r²SCAN run on Sc2Ti6O (P-3m1, no. 164) finished: calculated band gap = 0.0 eV
Boltzmann equation in r2SCAN, with Al's mass set to 69.7 run on ordered Ga0.75Al0.25N (Pmn2_1, no. 31), temperature: 300, mass of: Al, mass: 69.7 finished: Tr(κ_ph)/3 at room temperature from the phonon Boltzmann equation at the r2SCAN level, with one atomic species assigned a different mass = 200.29 W/m·K, largest eigenvalue of κ_lat (r2SCAN, phonon BTE, T = 300 K, one element's mass altered) = 203.28 W/m·K, lattice thermal conductivity along the least conductive direction at room temperature (BTE, r2SCAN, one element's atomic mass modified) = 197.02 W/m·K, lattice thermal conductivity anisotropy κ_max/κ_min at room temperature with one element's mass changed (BTE, r2SCAN) = 1.03, direction-averaged κ_L at room temperature without isotope scattering (r2SCAN phonon BTE, modified atomic mass for one element) = 250.63 W/m·K, r²SCAN BTE mode-averaged phonon linewidth normalized by frequency at room temperature with mass substitution on one element = 0.20 %